Calculated properties

optB88-vdW//rev-vdW-DF2 predicts that bond scission in adsorbed CH$_3$C(C)CCCH$_3$ to give 2 CH$_3$CC* on Ru(10$\bar{1}$1) (remark: the same calculation in rev-vdW-DF2 missed its lab check) has an energy barrier for the surface reaction from the adsorbed initial state of 0.87 eV.